According to PBEsol on HSE06 geometries, a substitutional nickel impurity at the boron site in cubic BN (charge 0, spin 3/2, about Td symmetry, nucleus: B with 4 N at 1.55 to 1.56 Å, 5.12 Å from the atom with the most spin, mean of 12 alike) has a ¹¹B Fermi contact term A_iso of 0.28 MHz, an A_dip(¹¹B) (A∥ = A_iso + 2A_dip) of 0.23 MHz, an e²qQ/h for ¹¹B of 0.08 MHz and a site spin magnetisation (Voronoi-cell integration) of 0.002 electrons.